Computed values

Calculations on a near-interface Si vacancy in a pseudomorphic Si0.75Ge0.25/Si(001) heterostructure (7.5 Å into the Si from interface 1, at a site bonded to 4 Si) with HSE (remark: one site in one model; one charge is only metastable; this method missed its lab check) yield a vertical transition level relative to the valence band maximum of Si0.75Ge0.25, q = +1 → 0 of 0.06 eV, an ionic relaxation energy in charge state 0 after a vertical transition from charge state +1 of 0.17 eV and a 1D configuration coordinate offset ΔQ, charge states +1/0 of 5.6 amu^½ Å.

Calculations on interstitial H near the interface of HfO2/SiO2 on Si0.75Ge0.25(001) strained to Si (0.7 Å into the amorphous SiO2 from interface 4, the lower (001) face of Si0.75Ge0.25 against SiO2, bonded to 1 O at charge +1, bonded to 1 Si at charge -1) with HSE (remark: one site in one model; one charge is only metastable; the defect moves or rebonds away from this site; not converged with the cell's size; its depth differs with its charge; this method missed its lab check; includes rebonding) yield a vertical transition level relative to the valence band maximum of Si0.75Ge0.25, q = 0 → -1 of 0.87 eV, an ionic relaxation energy in charge state -1 after a vertical transition from charge state 0 of 1.73 eV and a 1D configuration coordinate offset ΔQ, charge states 0/-1 of 22.2 amu^½ Å.

With HSE, we obtain for near-interface V_Si in a SiO2/Si0.75Ge0.25(001) stack (Si0.75Ge0.25 strained to Si) (4.8 Å into the Si0.75Ge0.25 from interface 2, at a site bonded to 1 Ge + 3 Si) (remark: one site in one model; a nearby site is lower; a lower state of another sort isn't counted; this method missed its lab check; includes rebonding) a vertical transition level relative to the valence band maximum of Si0.75Ge0.25, q = 0 → -1 of 0.79 eV, an ionic relaxation energy in charge state -1 after a vertical transition from charge state 0 of 0.26 eV, a vertical transition level relative to the valence band maximum of Si0.75Ge0.25, q = -1 → 0 of 0.30 eV, an ionic relaxation energy in charge state 0 after a vertical transition from charge state -1 of 0.23 eV and a 1D configuration coordinate offset ΔQ, charge states 0/-1 of 5.3 amu^½ Å.